First-principles data

product complex in the Mo(SiH$_{3}$)I$_{3}$ + SiH$_{3}$I silylation channel of the gas-phase MoI$_{4}$ + Si$_{2}$H$_{6}$ reaction, on the triplet surface; ωB97X-D3(BJ); entropy relative to the separated reactants at 298 K and 1 bar: -135.6 J/(mol K); sum of Hirshfeld charges on the atoms of the first reactant: 0.08 e; N$_{α}$ − N$_{β}$ on the first reactant fragment: 1.95
the gas-phase ligand exchange CoCp2 + Al(CH3)3 → Co(CH3)Cp + Al(CH3)2Cp; r²SCAN-D4//ωB97X-D3(BJ) (remark: not checked against measurements; spin-contaminated); relative enthalpy of the transition state at 298 K, doublet path, step 1/2, versus separated reactants: 64.1 kJ/mol
TiB2 (P6/mmm), Li on Ti's site, rich limits set by the pure elements or spontaneous vacancies, ignoring other compounds; RPBE on r²SCAN geometries (remark: not checked against measurements; may not be converged with the cell's size); dissolution energy of Li from bulk Li (Ti-rich): 2.98 eV; dissolution energy of Li from bulk Li (B-rich): -0.13 eV
CH$_{3}$OH on Mo(110) with 1.7 preadsorbed C$_{6}$H$_{6}$ per nm², slab area 1.75 × 10⁻¹⁴ cm² per cell; rev-vdW-DF2; shortest O-Mo distance (adsorbate O, surface Mo): 2.32 Å; d_C–H of the adsorbed species: 1.10 Å; d_C–O of the adsorbed species: 1.45 Å; d_O–H of the adsorbed species: 0.99 Å
dangling bond on a Si atom bonded to three N, with O added, near the interface of Si$_{3}$N$_{4}$ on the polar orientations of GaN, GaN(000$\bar{1}$)/a-Si$_{3}$N$_{4}$, N face, interface 2, distance 1.0 Å into a-Si$_{3}$N$_{4}$; HISS (remark: one site in one model; shallow levels aren't counted; a lower structure may be missing; the passivant also bonds to other atoms; its rebonding leaves an atom further out short of a bond); equilibrium trap charge state with the Fermi level at E$_{v}$ of GaN: 1 e; stable charge state at the CBM of GaN: -1 e
NO_Se in free-standing monolayer 1T-PtSe$_{2}$; rev-vdW-DF2 (remark: depends on the cell's size; such values missed their lab check); (0/-) defect level above the top of the valence band: 1.07 eV; (0/-) defect level below the bottom of the conduction band: 0.24 eV; ε(0/-1) vs. vacuum: -4.79 eV
Si/Ce co-doped orthorhombic Pbcn HfO$_{2}$ with 6.25% Si and 6.25% Ce on the cation sites, no applied stress, one SQS realization with cell contents Hf$_{28}$Si$_{2}$Ce$_{2}$O$_{64}$; r²SCAN+rVV10 (remark: not checked against measurements); theoretical E$_{g}$ (counting any defect levels): 2.26 eV
perovskite LaLuO3, (111) film at 0% biaxial strain, space group Pnma, pseudocubic axes a ≤ b ≤ c; r²SCAN+rVV10 (remark: this method missed its lab check; r2SCAN+rVV10 missed a lab check of how strain shifts anatase's soft mode); polar soft-mode frequency ω$_{SM}$ along a: 128 cm^-1; soft-mode frequency along the b axis: 128 cm^-1; ω$_{soft}$ (E ∥ c): 90 cm^-1; ratio of the soft-mode dielectric strength to the ionic permittivity along a: 0.21; soft-mode share of the b-axis lattice permittivity: 0.21; fractional soft-mode contribution to ε$_{ion}$ along c: 0.43